DFT results

Compound & Space group & Case & Theory & DOS within ~0.2 eV of EF [states/eV per atom] \\
\hline
Ti3O4Te2 & P-3m1 & - & r2SCAN meta-GGA & 0.517 \\
Ag3CuNi2Sn2 & P-4m2 & +1.6% uniaxial strain along [100] & DFT-LDA & 0.467 \\